DFT results

Formula & Symmetry & System & Theory & Remark & Result \\
\hline
NbTa$_{3}$K$_{4}$O$_{12}$ & Im$\bar{3}$m & (111) in-plane biaxial strain of -2% & r2SCAN-L & - & ΔE vs. the undeformed cell 12.51 meV atom⁻¹; ⟨σ$_{∥}$⟩ (tension positive) -7.550 GPa \\
RuNb$_{5}$ & P4/mmm & (001) in-plane biaxial strain of +2% & MACE-MPA-0 (machine-learned potential) & - & ΔE vs. the undeformed cell 15.55 meV atom⁻¹; ⟨σ$_{∥}$⟩ (tension positive) 6.922 GPa \\
Ag$_{15}$P$_{4}$S$_{16}$Cl$_{3}$ & I$\bar{4}$3d & (110) in-plane biaxial strain of +3% & r2SCAN+D3(BJ) & doubtful: the cells may differ in a second way, such as a distortion that only some of them made, so their differences needn't come from the stated change & ΔE vs. the undeformed cell 2.302 meV atom⁻¹; ⟨σ$_{∥}$⟩ (tension positive) 1.437 GPa \\
Sn$_{2}$HgZnCu$_{4}$Se$_{6}$Te$_{2}$ & Cm & under uniaxial strain of -3% in the [010] direction & PBEsol & - & ΔE vs. the undeformed cell 4.005 meV atom⁻¹; uniaxial tensile stress (negative in compression) -1.710 GPa \\
Ni$_{8}$Fe$_{2}$Mn & C2/m & under uniaxial strain of +1.2% in the [100] direction & MEAM (force field) & - & ΔE vs. the undeformed cell 0.890 meV atom⁻¹; uniaxial tensile stress (negative in compression) 2.083 GPa \\
Cu3Pd3In2SnSb & Pm & +1% biaxial strain in the (001) plane & SevenNet-0 (machine-learned potential) & - & ΔE vs. the undeformed cell 1.134 meV atom⁻¹; ⟨σ$_{∥}$⟩ (tension positive) 0.979 GPa \\
InKS$_{2}$ & Pna2$_{1}$ & (100) in-plane biaxial strain of -1% & PBEsol & - & ΔE vs. the undeformed cell 1.204 meV atom⁻¹; ⟨σ$_{∥}$⟩ (tension positive) -0.668 GPa \\
Al$_{7}$Co$_{5}$ & Amm2 & shear strain of +3% between the [100] and [010] directions & MEAM (force field) & - & ΔE vs. the undeformed cell 4.177 meV atom⁻¹; σ$_{shear}$ 3.402 GPa \\
21H-SiC & - & (0001) in-plane biaxial strain of -3% & r2SCAN & - & ΔE vs. the undeformed cell 38.77 meV atom⁻¹; ⟨σ$_{∥}$⟩ (tension positive) -21.22 GPa \\
Ag8In3Sn & R3m & +3% uniaxial strain along [0001] & PBEsol & - & ΔE vs. the undeformed cell 4.294 meV atom⁻¹; uniaxial tensile stress (negative in compression) 2.546 GPa \\
V3GeN & Cmcm & +2.4% biaxial strain in the (001) plane & CHGNet 0.3.0 (machine-learned potential) & - & ΔE vs. the undeformed cell 4.414 meV atom⁻¹; ⟨σ$_{∥}$⟩ (tension positive) 2.585 GPa \\
ZnNi$_{4}$Sc & F$\bar{4}$3m & +1.5% (001) biaxial strain, out-of-plane dimension fixed & MACE-MPA-0 (machine-learned potential) & - & ΔE vs. the undeformed cell 5.416 meV atom⁻¹; ⟨σ$_{∥}$⟩ (tension positive) 4.314 GPa \\
B$_{7}$As$_{3}$Sb$_{4}$ & R3 & (0001) in-plane biaxial strain of -2.4% & PBEsol & doubtful: two programs disagree under PBEsol & ΔE vs. the undeformed cell 18.68 meV atom⁻¹ \\
ordered Cd$_{0.25}$Hg$_{0.75}$Te & I$\bar{4}$2m & (100) in-plane biaxial strain of -2% & PET-OMAD-S (machine-learned potential) & - & ΔE vs. the undeformed cell 2.379 meV atom⁻¹; ⟨σ$_{∥}$⟩ (tension positive) -0.631 GPa \\
MoCrIr6 & P4/mmm & -1.5% uniaxial strain along [100] & PET-OMat-S (machine-learned potential) & - & ΔE vs. the undeformed cell 5.423 meV atom⁻¹; uniaxial tensile stress (negative in compression) -8.201 GPa \\
Ga$_{7}$As$_{6}$Sb & R3m & (0001) in-plane biaxial strain of +3% & r2SCAN & - & ΔE vs. the undeformed cell 19.17 meV atom⁻¹; ⟨σ$_{∥}$⟩ (tension positive) 4.199 GPa \\
RhAgP2O8 & C2/m & +3% biaxial strain in the (001) plane, other dimensions held & PBEsol & doubtful & ΔE vs. the undeformed cell 13.60 meV atom⁻¹; ⟨σ$_{∥}$⟩ (tension positive) 6.259 GPa \\
NaCaLuH6 & P-6 & +1.6% biaxial strain in the (11-20) plane, other dimensions held & r2SCAN & - & ΔE vs. the undeformed cell 1.855 meV atom⁻¹; ⟨σ$_{∥}$⟩ (tension positive) 2.033 GPa \\
Ni$_{3}$Co$_{6}$NbTi$_{2}$ & R3m & (11$\bar{2}$0) in-plane biaxial strain of -0.5% & HSE06 & - & ΔE vs. the undeformed cell 0.810 meV atom⁻¹; ⟨σ$_{∥}$⟩ (tension positive) -2.303 GPa \\
Ta$_{2}$B & I4/mcm & (001) in-plane biaxial strain of +3% & PET-OMAD-S (machine-learned potential) & - & ΔE vs. the undeformed cell 30.76 meV atom⁻¹; ⟨σ$_{∥}$⟩ (tension positive) 12.19 GPa \\
Ga$_{2}$Hf$_{3}$ & P4/mbm & +3% (001) biaxial strain, out-of-plane dimension fixed & PET-OMAD-S (machine-learned potential) & - & ΔE vs. the undeformed cell 26.89 meV atom⁻¹; ⟨σ$_{∥}$⟩ (tension positive) 7.197 GPa \\
SC16 GaAs & - & under uniaxial strain of -1% in the [110] direction & GFN1-xTB (tight binding) & - & ΔE vs. the undeformed cell 0.606 meV atom⁻¹; uniaxial tensile stress (negative in compression) -0.849 GPa \\
LaY5Sb6 & C2/m & +4.5% shear strain between [100] and [010] & PET-OMat-S (machine-learned potential) & - & ΔE vs. the undeformed cell 5.925 meV atom⁻¹; σ$_{shear}$ 1.381 GPa \\
PbZrO3 & P21/m & -1.2% uniaxial strain along [010] & r2SCAN & - & ΔE vs. the undeformed cell 1.026 meV atom⁻¹; uniaxial tensile stress (negative in compression) -1.768 GPa \\
LuI$_{3}$ & P6$_{3}$/m & shear strain of +3.6% between the [0001] and [11$\bar{2}$0] directions & CHGNet 0.3.0+D3(BJ) (machine-learned potential) & - & ΔE vs. the undeformed cell 0.591 meV atom⁻¹; σ$_{shear}$ 0.113 GPa \\
InGaMgO4 & R3m & -0.8% biaxial strain in the (0001) plane & LDA & - & ΔE vs. the undeformed cell 1.532 meV atom⁻¹; ⟨σ$_{∥}$⟩ (tension positive) -2.455 GPa \\
CsLaSn2O6 & P4/mmm & -0.5% uniaxial strain along [001] & PBEsol & - & ΔE vs. the undeformed cell 0.327 meV atom⁻¹; uniaxial tensile stress (negative in compression) -1.296 GPa \\
Zn$_{4}$Cu$_{3}$Ag & P4/mmm & under uniaxial strain of +1.5% in the [001] direction & r2SCAN & doubtful: the k-mesh, or the interpolation on it, may be too coarse & ΔE vs. the undeformed cell 0.486 meV atom⁻¹; uniaxial tensile stress (negative in compression) 0.552 GPa \\
Al$_{3}$GaSbAs$_{3}$ & P3m1 & (0001) in-plane biaxial strain of +1.2% & MACE-MPA-0 (machine-learned potential) & - & ΔE vs. the undeformed cell 2.891 meV atom⁻¹; ⟨σ$_{∥}$⟩ (tension positive) 1.515 GPa \\
AgSn2Sb & R-3m & -1.5% biaxial strain in the (0001) plane & MACE-MPA-0 (machine-learned potential) & - & ΔE vs. the undeformed cell 0.870 meV atom⁻¹; ⟨σ$_{∥}$⟩ (tension positive) -0.331 GPa \\
SnS$_{2}$ & P2$_{1}$/c & (100) in-plane biaxial strain of -1% & r2SCAN+D3(BJ) & - & ΔE vs. the undeformed cell 0.855 meV atom⁻¹; ⟨σ$_{∥}$⟩ (tension positive) -0.427 GPa \\
WTaS$_{2}$Te$_{2}$ & P3m1 & (0001) in-plane biaxial strain of -1.2% & r2SCAN+D3(BJ) & - & ΔE vs. the undeformed cell 2.832 meV atom⁻¹; ⟨σ$_{∥}$⟩ (tension positive) -1.912 GPa \\